DFT results

crystal  symmetry  case  method  remark  result
Ag6Au2Te3Se  R3  -  r2SCAN  -  effective mass of electrons 0.23 m0
Ba₃Sr₃Te₂Se₄  C2, no. 5  -  PBEsol  doubtful  effective mass of electrons 0.38 m0
MoPt₃  Pm-3m, no. 221  -  LDA  doubtful  volume 14.7 Å3/atom
ZrIrIn5  P4/mmm  -  PET-MAD-S 1.6 (machine-learned potential)  -  formation energy from the elements -0.34 eV/atom
Ag₂ZrCl₆  R-3, no. 148  (0001) in-plane biaxial strain of +2%  rVV10  -  softest optical mode frequency at q = 0 (negative if unstable) 22.73 cm^-1
RbAsS₂  Cc, no. 9  biaxially strained by +2% in the (010) plane, cell otherwise fixed  r2SCAN  -  softest optical mode frequency at q = 0 (negative if unstable) 30.60 cm^-1; one-third of the trace of the high-frequency dielectric tensor 3.848; isotropically averaged refractive index n(λ → ∞) 1.962
BaMn₂NAs  I4mm, no. 107  -  SevenNet-0 (machine-learned potential)  -  volume 17.1 Å3/atom
ScGaO₃  R32, no. 155  -  r2SCAN  without LO-TO splitting  highest optical phonon frequency at Γ 665 cm^-1